Computed values

Y₂CuZn (P4/mmm) was studied in PBEsol, where its θD^el equals 291.3 K.
Within r²SCAN, Cd₄SSeTe₂ (R3m) (pressure: 3 GPa) is found to have a theoretical bandgap of 0.0 eV.
Within HSE06, BaLaZn₂In₂ (P3̄m1) is found to have a N(E) within ~0.4 eV of EF of 0.359 states/eV per atom, a modulus of rigidity (Hill average) of 27.55 GPa, a VRH Young's modulus of 67.25 GPa, a Γ-point frequency of the computational cell's topmost phonon branch of 161.7 cm⁻¹, a Poisson's ratio from the Hill-averaged bulk and shear moduli of 0.221 and a polycrystalline longitudinal sound velocity of 3.555 km s⁻¹.
FeB-type TiSi (Pnma) was studied in optB88-vdW, where its N(E) within ~0.2 eV of EF equals 0.318 states/eV per atom.
CsBiS₂ (R3m) was studied in PBEsol, where its ε(0) equals 36.
SrAlO₃ (Pm3̄m) (under +4.5% shear between [110] and [001]) was studied in AM05, where its N(E) within ~0.2 eV of EF equals 0.729 states/eV per atom, its energy difference ΔE with respect to the unstrained lattice equals 4.729 meV per atom and its shear stress σs equals 3.262 GPa.
Hg2Mg2S3Se (Pmm2) was studied in HSE06, where its cell volume per atom equals 25 Å³/atom.
Within rSCAN, TaNb3Ni4Ga4 (P-43m) (remark: doubtful: the gap is so narrow that the bands may be inverted) is found to have a reciprocal of the direction-averaged inverse hole effective mass of 0.186 m0.
Cd₂MgSe₃ (Imm2) was studied in r²SCAN (remark: without LO-TO splitting), where its highest Γ-point phonon frequency equals 279 cm⁻¹.
Within PBEsol, Ca₂Pd₄SiGeP₂ (Amm2) (remark: without LO-TO splitting) is found to have a highest Γ-point phonon frequency of 415 cm⁻¹.
Mg₆ZnSe₃Te₄ (R3m) was studied in PET-MAD-S 1.6 (machine-learned potential), where its lowest ω_opt(Γ) (< 0 if imaginary) equals 21.36 cm⁻¹.
SrPtP₂ (P2/m) was studied in optB88-vdW, where its N(E) within ~0.2 eV of EF equals 0.097 states/eV per atom.
Nb4InC2Te (P-6m2) was studied in LDA (remark: doubtful: it includes the strain energy of another functional's geometry), where its formation energy equals -0.5 eV per atom.
In7AlSb8 (R3m) was studied in r²SCAN, where its lowest ω_opt(Γ) (< 0 if imaginary) equals 19.23 cm⁻¹, its Tr(κL)/3 at 300 K equals 11.11 W/m-K, its lattice thermal conductivity perpendicular to the c axis at 300 K equals 11.98 W/m-K, its c-axis phonon thermal conductivity κph at T = 300 K equals 9.378 W/m-K and its mean κ_lat of the monoisotopic crystal at T = 300 K equals 11.18 W/m-K.
SrPdZn₂In (Imm2) was studied in r²SCAN, where its cell volume per atom equals 22 Å³/atom.
Within r²SCAN, LuAgOS (Cmme) is found to have an electron effective mass of 0.91 m0.
LuTl₂InCl₆ (R3) (keeping the ScTl₂InCl₆ lattice) was studied in PBEsol, where its average nearest-neighbor distance ⟨dNN⟩ equals 2.712 Å and its average of the 6 shortest interatomic distances from the Lu site equals 2.563 Å.
Within MS1, Ti₂InZn (P4/mmm) is found to have a formation energy of -0.2 eV per atom.
IrNiSn₄ (P4/mmm) (keeping the CoNiSn₄ lattice) was studied in PBEsol, where its product of resistivity and electron mean free path along the c direction equals 19.77 10⁻¹⁶ Ω m².
Within r²SCAN, La₆Tl₄AlGa (C2/m) is found to have a cell volume per atom of 30 Å³/atom.
ScCuSi (P6₃/mmc) (-0.8% equibiaxial strain in (0001)) was studied in LDA, where its N(E) within ~0.2 eV of EF equals 0.466 states/eV per atom, its energy difference ΔE with respect to the unstrained lattice equals 1.782 meV per atom and its average in-plane stress (tensile positive) equals -2.279 GPa.
CsRb₂Ir₃Se₆ (Cm) (keeping the CsRb₂Ir₃S₆ lattice) was studied in PBEsol (remark: without LO-TO splitting), where its highest Γ-point phonon frequency equals 263 cm⁻¹.
Within r²SCAN, Rh2Sb (P63/mmc) is found to have a N(E) within ~0.2 eV of EF of 0.808 states/eV per atom, a directionally averaged bare plasma frequency of 5.141 eV, a Drude ħω_p (ab-plane component) of 5.548 eV, a bare c-axis plasma frequency ωp,c of 4.209 eV, a direction-averaged resistivity scaling figure of merit (ρ0λ) of 11.67 10⁻¹⁶ Ω m² and a ρλ perpendicular to the c-axis of 10.58 10⁻¹⁶ Ω m².
CsLi₂TaS₄ (I4̄2m) was studied in r²SCAN, where its formation energy equals -1.4 eV per atom.
Zr₂RuSi₂ (Immm) (-0.5% [001] uniaxial strain) was studied in PBEsol, where its lowest ω_opt(Γ) (< 0 if imaginary) equals 149.8 cm⁻¹.
NiTaF₆ (Fm3̄m) was studied in PBEsol (remark: doubtful), where its cell volume per atom equals 16 Å³/atom.
Within PBEsol+DMFT, ScCo₄Zn (F4̄3m) is found to have a max. long-lived d moment (PM state) of 0.551 Bohr magnetons, a max. d-shell μ_inst of 1.509 Bohr magnetons and a mass enhancement m*/m of 1.949.
NbMn₄Mg (F4̄3m) was studied in r²SCAN, where its N(E) within ~0.2 eV of EF equals 0.596 states/eV per atom, its near-EF spin polarization equals -3.26 % and its largest atomic spin magnetic moment equals 3.760 Bohr magnetons.
HfMoSi (Ima2) was studied in PBEsol, where its cell volume per atom equals 16 Å³/atom.
CaCdZn2Te4 (R3m) was studied in MACE-MPA-0 (machine-learned potential), where its lowest ω_opt(Γ) (< 0 if imaginary) equals 15.89 cm⁻¹.
Within PET-OMat-S (machine-learned potential), MnGa₂Al₆ (P6̄2m) is found to have an elastic constant C44 of 21.54 GPa, a Poisson's ratio from the Hill-averaged bulk and shear moduli of 0.345, a polycrystalline longitudinal sound velocity of 5.495 km s⁻¹, an isotropic aggregate VS of 2.676 km s⁻¹ and a θD^el of 355.3 K.
Within MGGAC, B1 CaO is found to have a theoretical bandgap of 4.5 eV. Experiment gives CaO (Fm-3m) a band gap of 7.0 eV (NaCl type, approximate value).